Computed values

compound  symmetry  case  theory  remark  formation energy per atom [eV per atom]
Ba3 Cd1 Sn3 Sr3 Zn2  #44  -  r²SCAN  -  -0.55
Co8 Nb1 W3  #115  -  DFT-LDA  doubtful: it includes the strain energy of another functional's geometry  -0.05
Cl6 Ti1 Y1  #225  -  SCAN+rVV10  doubtful: it includes the strain energy of another functional's geometry  -2.15
Mn1 Pd4 Sc5  #123  -  SevenNet-l3i5 (machine-learned potential)  -  -0.74
Cr1 Pd1 Te4  #10  -  rev-vdW-DF2  -  -0.22
Ag1 In1 Se1 Te1  #10  -  GGA-PBEsol  -  -0.18
Co2 Li2 O6 Te1  #12  -  PBE+U  -  -1.73
BaSr2O3  C2/m  -  optPBE-vdW  doubtful: it includes the strain energy of another functional's geometry  -2.92
C10H2F4O2S  #2  -  DFT-LDA  doubtful: it includes the strain energy of another functional's geometry  -0.51
Nb1 O4 Ti1  #119  -  GGA-PBEsol  -  -2.88
Cd1 Mg2 Se4 Sn1  #25  -  HSE  doubtful: it includes the strain energy of another functional's geometry  -0.90
ZrTiFe2Ir2Ga2  P-4m2  -  HSE  doubtful: it includes the strain energy of another functional's geometry  -0.56
Fe7 Hf2  #12  -  r²SCAN  doubtful: it includes the strain energy of another functional's geometry  -0.13
Al7 Cd1  #225  -  GAM  -  0.14
Al5 Cu1 Pt4  #123  -  r²SCAN  -  -0.86
Se1 Te2 Ti3  #12  -  DFT-LDA  doubtful: it includes the strain energy of another functional's geometry  -0.88
RuCoNi2  Imm2  -  OFR2  doubtful: it includes the strain energy of another functional's geometry  0.13
C1 Ga1 Ti3  #221  -  DFT-LDA  -  -0.69
Ba1 Li2 Si1  #194  -  GGA-PBEsol  -  -0.26
MgHg2Se3  Cc  -  WC  doubtful: it includes the strain energy of another functional's geometry  -0.52
Li1 O2 Ta1  #187  -  WC  doubtful: it includes the strain energy of another functional's geometry  -1.85
H1 Rh1 S2  #31  -  DFT-LDA  -  -0.49
Cd2 Eu1  #74  -  r²SCAN  doubtful: it includes the strain energy of another functional's geometry  -0.38
Ni1 Si4 Ti1 W2  #6  -  PET-OMat-S (machine-learned potential)  doubtful: it relaxed to a cell whose proportions differ from the given one's by over 8%  -0.22
Ge2 Ni1 V1 Zr2  #115  -  GGA-PBEsol  -  -0.69
Al1 Cu6 Ga1 Sr4  #42  -  HSE  -  -0.11
As3 Cs2 Mg2 P3 Zn6  #42  Fmm2 order with 57% unlike pairs  HSE  -  -0.50
C12H10CuN12  P-1  -  r2SCAN+D3(BJ)  -  0.04
As3 Fe2 Ti2 Zr2  #44  -  r²SCAN  -  -0.80
hexagonal YSi2  -  -  GGA-PBEsol  -  -0.62
Al1 In7 N4 P4  #156  -  DFT-LDA  doubtful: it includes the strain energy of another functional's geometry  -0.17
NdS3  Cmcm  -  BEEF-vdW  -  -1.14